r²SCAN predicts that interstitial H at the Σ3 (112)[1-10] symmetric tilt grain boundary in diamond-cubic Si (q = 0, boundary area per solute 1.45 nm²) (remark: not checked against measurements) has a minimum segregation energy over all sites, relative to an interstitial site in bulk Si (negative if bound) of -0.69 eV.
RPBE on rescaled r²SCAN geometries gives a Cl interstitial defect in MoSi2 (space group I4/mmm, #139) (ground-state site, Cl source: HCl, by-product: H2) (remark: not checked against measurements) a dissolution energy neglecting zero-point vibrations of 8.91 eV and a solution energy including r2SCAN zero-point energy of 8.93 eV.
r²SCAN ΔSCF predicts that a hydroxyl's O at interstitial H (charge +1) in In2O3 in the amorphous state (remark: a learned potential made the glass; without the cell's charged background, about 0.2 eV higher per unit of positive charge; some sites aren't minima in HSE06; some sites include a lasting rearrangement of the glass) has a mean O 1s core-level binding-energy shift over 29 sites (relative to the O mean in the defect-free film) of 1.62 eV, a lowest O 1s core-level shift among 29 sites, relative to the mean O 1s binding energy of the defect-free film of 0.90 eV, a XPS binding-energy shift of O 1s from the oxygen average in the defect-free film (highest value among 29 sites) of 2.38 eV, an average O 1s binding energy shift of the 6 O atoms coordinated by 2 In, with respect to the O average in the defect-free film of 1.35 eV and an average O 1s binding energy shift of the 22 O atoms coordinated by 3 In, with respect to the O average in the defect-free film of 1.70 eV.
r²SCAN + T-matrix and Boltzmann transport gives Ni on Ga's site in wurtzite GaN (space group P63mc) (charge -1, 2 unpaired electrons, no free-carrier scattering, 1e20 defects/cm³) (remark: this method missed its lab check on dopants that give free carriers; the defect's scattering is probably a little low; leaves out scattering by the defect's spin or reorientation) a mean phonon-defect scattering rate τ⁻¹ at a frequency of 1 THz of 0.19 ns⁻¹, a mean phonon-defect scattering rate τ⁻¹ at a frequency of 1.5 THz of 1.0 ns⁻¹, a mean phonon-defect scattering rate τ⁻¹ at a frequency of 2 THz of 4.0 ns⁻¹, a mean phonon-defect scattering rate τ⁻¹ at a frequency of 3 THz of 35 ns⁻¹, a mean phonon-defect scattering rate τ⁻¹ at a frequency of 4 THz of 51 ns⁻¹ and a mean phonon-defect scattering rate τ⁻¹ at a frequency of 6 THz of 31 ns⁻¹.
r²SCAN+rVV10//rev-vdW-DF2 gives the reaction cyclo[C(CH2)CCHCHCH]* → cyclo[C(CH)CCHCHCH]* + H* on Si-terminated PtSi(011) (axes b < a < c) precovered with 15.8 Si per nm² (1.58 nm² cell) (remark: not checked against measurements; the surface itself rearranges; the layer rearranges into a lower form than its reference; an adsorbed state may be short-lived; the search may have missed a lower arrangement of the layer) a surface reaction energy ΔE, each adsorbate in its own cell of 0.46 eV.
PBEsol ΔSCF on r²SCAN+rVV10 geometries gives a Si atom (in a molecule with no bond to the surface; bonded to 3 O and C) of intact adsorbed Si(nPr)(OMe)3 on α-cristobalite SiO2(101) with 4.9 single silanols per nm² (coverage 0.61 per nm²) (remark: not checked against measurements) a core-level Si 2p3/2 binding-energy shift (relative to Si bonded to 3 O and C in gaseous Si(nPr)(OMe)3) of 0.92 eV.
HSE06-D3(BJ)//r²SCAN+rVV10 predicts that the reaction Cu(py)2* + I* → Cu vacancy + CuI(py)2(g) (py = pyridine) at a top Cu atom (originally bonded to 3 I) on CuI(110) (surface area of 1.52 nm² per cell) (remark: not checked against measurements; a state may be metastable; crowded by its periodic images; includes a rearrangement of the surface; the vacancy's form may be peculiar to r2SCAN+rVV10) has an energy to desorb the etch product of 3.64 eV.
PBEsol on HSE06 geometries predicts that La on Zr's site next to a vacancy of O in ZrSiO4 (space group I41/amd) (charge 0, spin 1/2, about Cs symmetry, nucleus: Zr with 8 O at 2.10 to 2.28 Å, 3.64 Å from the atom with the most spin) (remark: this charge is never the stable one; the isotropic part is numerically unsure by about 3 MHz; the isotropic part lacks core polarization) has a ⁹¹Zr isotropic hyperfine coupling constant of -17.0 MHz.
LDA predicts that polar orthorhombic (Pca21) Hf0.25Zr0.75O2 with Ti on 6.25% of the cation sites (σ = 0, Zr23Hf7Ti2O64 SQS (one configuration), homogeneous P reversal through Pbcm, O anions traversing the metal planes) (remark: not checked against measurements) has a ferroelectric switching energy barrier of 125.5 meV per formula unit, a total energy change on polarization reversal with the dopant configuration frozen of 0.3 meV per formula unit and a P_s = ΔP/2 along the c axis of 66.9 μC/cm2.
PBEsol on HSE06 geometries gives a complex of Ta on the Hf site and Lu on the Hf site in monoclinic HfO2 (charge -1, spin 1/2, about C1 symmetry, nucleus: Ta with 7 O at 2.00 to 2.24 Å, part of the defect and with the most spin) (remark: transition-metal guests' couplings missed their lab check; much of the isotropic part may be the PAW potential's error; the PAW potential made test molecules' isotropic parts too large; the orbital term is left out, and may be large; the isotropic part lacks core polarization) an isotropic hyperfine coupling constant of ¹⁸¹Ta of -266 MHz.
rev-vdW-DF2 gives CH2CH2OH adsorbed on Mo(110) precovered with 10.7 O per nm² (1.12 nm² cell) (remark: the layer rearranges into a lower form than its reference; the layer has a lower arrangement that the search missed) a minimum adsorbate–surface C–Mo distance of 2.30 Å, a minimum adsorbate–surface O–Mo distance of 2.27 Å, a longest C-H bond length in the adsorbate of 1.11 Å, an intra-adsorbate C–C bond length of 1.51 Å, a C–O bond length in the adsorbate of 1.51 Å and an O–H bond length in the adsorbate of 0.98 Å.
r²SCAN gives a Zn atom (bonded to 5 O; to 4 O without the defect; 3.79 Å from the defect) at an O vacancy (charge 0; the missing O was bonded to 1 Ga and 3 Zn; nearest metals Zn at 1.2 Å, Ga at 1.9 Å, Zn at 2.3 Å, Zn at 2.6 Å and Zn at 3.6 Å) in amorphous mixed oxide of indium, gallium and zinc in the atomic proportions 2:1:2 (remark: not checked against measurements; a learned potential made the glass; with the core hole its sign may differ) a ΔE_B(Zn 1s, initial state) with respect to the pristine-film Zn average of -0.06 eV and a change in the atom's initial-state Zn 1s binding energy on introducing the defect of -0.02 eV.
r²SCAN+rVV10 predicts that a single Ag adatom on Ru(10-10) (remark: this method missed its lab check on metal adatoms; the slab's magnetism may be an artefact) has an adsorption energy referenced to the isolated gas-phase atom (negative if bound) of -3.243 eV.
r²SCAN molecular dynamics gives the recoil ejection of C from the surface of free-standing SLG (single trajectory, 21.82 eV recoil of the topmost C atom along the outward surface normal, 3 C–C bonds to the substrate, cell area 3.91 nm², T = 0 K) a vertical rise Δz of C at 2.92 fs of 0.54 Å, a vertical rise Δz of C at 6.14 fs of 1.07 Å, a vertical rise Δz of C at 9.32 fs of 1.51 Å, a vertical rise Δz of C at 14.07 fs of 2.04 Å, a vertical rise Δz of C at 20.46 fs of 2.57 Å and a vertical rise Δz of C at 27.24 fs of 3.01 Å.
HSE06-D3(BJ)//r²SCAN+rVV10 predicts that the ligand transfer F* + Ga(CH3)3 → CH3* + GaF(CH3)2, which hands CH3 to a top Al atom (originally bonded to 4 F and 2 O) on AlOF (amorphous) (surface area of 1.39 nm² per cell) (remark: not checked against measurements; one site of one small amorphous model; the starting site has a lower form) has an energy of the most strongly bound state found relative to the separated reactants of -1.50 eV.
r²SCAN+rVV10 gives the reaction Al-N + H2 → Al-H + H-N of one molecule with one Al-N bond in Al3O3N in the amorphous state (at a representative 1.85 Å Al–N bond, with the attacked Al coordinated by 2 O and 2 N, and the leaving N by 4 Al at 85°, 107° and 125° to that bond) (remark: this method missed its lab check on reaction energies; a learned potential made the glass; other bonds change too; the search is unsure in glasses with a metal; the attacked bond doesn't fully break) a reaction energy relative to the gas-phase molecule and the pristine glass (negative = exothermic) of 1.98 eV.
RPBE//r²SCAN+rVV10 predicts that the reaction Ga(C2H5)3(g) → Ga(C2H5)2* + C2H5* (dissociative adsorption; Ga(C2H5)2 goes to the N rest atom and C2H5 to the In adatom) at an adatom and the nearest rest atom (bare In and bare N) on clean InN(000-1) 2x2, In adatom model (A = 1.30 nm² per surface cell) (remark: r2SCAN+rVV10 missed its lab check on barriers; a barrierless path may exist; a lower path may exist) has an activation energy with respect to the adsorbed reactant of 0.05 eV, a transition state energy with respect to the isolated reactants of -0.52 eV and a reverse reaction barrier of 1.31 eV.
TASK predicts that N_O + F near the interface of amorphous SiO2 on amorphous InGaZnO4 (depth in a-InGaZnO4 = 1.3 Å, relative to interface 1) (remark: one site in one model; a metastable level in HSE06; the glass itself may hold the carrier; includes a wider rearrangement of the stack; its depth differs with its charge; the same calculation in HSE06 missed its lab check) has an ε(0/-1) − E_VBM, a-InGaZnO4 of 0.42 eV.
r²SCAN+rVV10 gives the reaction H2O(g) → OH* + H* (dissociative adsorption; OH goes to the Ga atom and H to the As atom) at two bonded surface atoms (bare Ga and bare As) on clean (2×2)-reconstructed GaAs(111)A surface (A = 1.66 nm² per surface cell) (remark: not checked against measurements) an adsorption energy before reaction (negative if bound) of -0.53 eV and an energy of reaction, from isolated reactants to product of -0.24 eV.
r²SCAN + one-dimensional multiphonon theory with HSE06 coupling predicts that a complex of a H interstitial defect and Ti on the Si site in beta-Si3N4 (space group P63/m, #176) (μ_tot(q = 0) = 1 μB, μ_tot(q = -1) = 0 μB, q = 0 in a metastable atomic configuration) (remark: a lower electronic state was found; one vibration describes it poorly; near or past the s-wave limit, so it only shows fast capture; such values missed their lab check badly, and real capture can be far faster) has a direct nonradiative multiphonon electron capture cross section at T = 300 K, initial charge state 0 of 4.4e-14 cm².
LAK on r²SCAN geometries predicts that an O atom (bonded to 1 In and 2 Ga; 3.49 Å from the defect) at interstitial H (charge -1; as a hydroxyl; nearest metals Ga at 2.3 Å, Ga at 2.6 Å, In at 2.6 Å, Ga at 2.7 Å and In at 2.7 Å) in amorphous indium gallium oxide with an atomic In:Ga ratio of 1:1 (remark: such values missed their lab check; a learned potential made the glass; metals trap two of the electrons, and in HSE06 such forms are almost never as stable as charge +1; includes a lasting rearrangement of the glass) has a ¹⁷O quadrupole coupling constant (C_Q) of 4.04 MHz.
HSE predicts that an O vacancy plus F close to the interface between monoclinic-phase HfO2(001) and amorphous SiO2 (1.5 Å from interface 1 in m-HfO2) (remark: one site in one model; this method missed its lab check) has an isotropic part of the 177Hf hyperfine tensor at the atom with the largest spin, charge state 0 of -23.5 MHz.
r²SCAN+rVV10 gives a neutral Pb atom on Si's site in clean Si(001)-(2×1) under +1.5% biaxial strain (A = 2.44 nm² per surface cell) (remark: this method missed its lab check) a segregation energy from layer 9 to the surface layer, negative if favorable of -1.66 eV, an E_seg(9→2), negative = favourable of -0.46 eV, an energy change on moving the atom from the ninth to the third layer, between dimer rows of -0.45 eV, an E_seg, 9th → 4th layer, between dimer rows (negative if favorable) of -0.33 eV, a ΔE_seg (L9 → L4, sub-dimer-row site), <0 favourable of 0.10 eV and a segregation energy to the 6th atomic layer from the 9th (negative = energetically favored) of -0.03 eV.
HSE06 on r²SCAN geometries gives an In atom (bonded to 4 O; to 5 O without the defect; 2.51 Å from the defect) at an O vacancy holding two H (charge +2; as one H on metal and a hydroxyl; the missing O was bonded to 3 In and 1 Ga; nearest metals Ga at 1.8 Å, In at 2.2 Å, In at 2.5 Å, In at 2.8 Å and In at 3.6 Å) in amorphous mixed oxide of indium, gallium and zinc in the atomic proportions 10:1:1 (remark: such values missed their lab check, which had only other elements; a learned potential made the glass; includes a lasting rearrangement of the glass) a C_Q(¹¹⁵In) of 265 MHz.